{"formula": "4H-SiC", "case": "O at the C position (O_{C}), 4H polytype, charge +1, spin 1/2, on the hexagonal site of C, about Cs symmetry, nucleus: Si with 4 C at 1.87 to 1.89 Å, 2.89 Å from the atom with the most spin, mean of 2 alike", "xc": "hybrid DFT (HSE06)", "remark": "the isotropic part lacks core polarization", "²⁹Si A-tensor principal component of least magnitude [MHz]": -36.8, "²⁹Si principal hyperfine coupling constant (intermediate in magnitude) [MHz]": -37.8, "²⁹Si A-tensor eigenvalue of greatest magnitude [MHz]": -43.5}
{"formula": "diamond cubic Si", "case": "Se–vacancy defect pair (Se_{Si}–V_{Si}), charge -1, spin 1/2, about Cs symmetry, nucleus: Si with 4 Si at 2.36 to 2.38 Å, 6.22 Å from the atom with the most spin, mean of 2 alike", "xc": "hybrid DFT (HSE06)", "remark": "sensitive to the k-mesh; rough, as it's sensitive to the k-mesh; the isotropic part lacks core polarization", "²⁹Si A-tensor principal component of least magnitude [MHz]": -11.7, "²⁹Si principal hyperfine coupling constant (intermediate in magnitude) [MHz]": -12.0, "²⁹Si A-tensor eigenvalue of greatest magnitude [MHz]": -17.5}